DFT results

- HfCp2Me2 adsorbed on bare W(110), molecular adsorption, coverage 0.88 nm⁻²: rev-vdW-DF2 (remark: partly dissociated, with a bond stretched by over 18%; at best metastable, as a reacted form is lower in r2SCAN+rVV10) shortest bond from adsorbate Hf to surface W 2.74 Å